| crystal | symmetry | case | theory | remark | result |
|---|---|---|---|---|---|
| BN | F-43m | interstitial As, in the lowest form on its migration path | HSE | a rival form or path lies close; not checked against measurements | charge-state -1 relaxation volume, Fermi level pinned to the valence band edge 24.0 Å^3; ΔV_rel (q = -1, EF = EC) 23.4 Å^3 |
| PtAl2 | Fm-3m | N migration by the interstitial mechanism | PBEsol on rescaled r2SCAN geometries | not checked against measurements; the lowest interstitial has a host atom off its site, which may take a high barrier to reach; in the undisturbed crystal it would dissolve less, bind to vacancies much more strongly and perhaps move faster | migration barrier for 3D diffusion without ZPE correction 1.36 eV; ZPE-corrected 3D migration barrier (ZPE from r2SCAN) 1.34 eV |
| amorphous In-Ga-Zn oxide (In:Ga:Zn = 2:3:1) | - | O atom (bonded to 1 In, 1 Ga and 1 Zn; 3.18 Å from the defect) at interstitial H (charge -1; as a hydroxyl; nearest metals Ga at 2.3 Å, Ga at 2.3 Å, Ga at 2.7 Å, In at 2.8 Å and In at 2.9 Å) | r²SCAN | not checked against measurements; a learned potential made the glass; metals trap two of the electrons, and in HSE06 such forms are almost never as stable as charge +1; without the cell's charged background, about 0.2 eV higher per unit of positive charge; with the core hole its sign may differ | ΔEB(O 1s, initial state) with respect to the pristine-film O average 0.24 eV; O 1s binding energy shift in the initial-state approximation, relative to the same atom without the defect 0.02 eV |
| Ga vacancy with 2 extra H atoms near the Al₂O₃/GaN(0001) interface | - | in the GaN, 0.8 Å away from interface 1 with Al₂O₃, gallium face (0001) | r²SCAN | one site in one model; a metastable level in HSE06; the same calculation in HSE06 missed its lab check | defect transition level (0/-1) above EV of GaN 0.48 eV |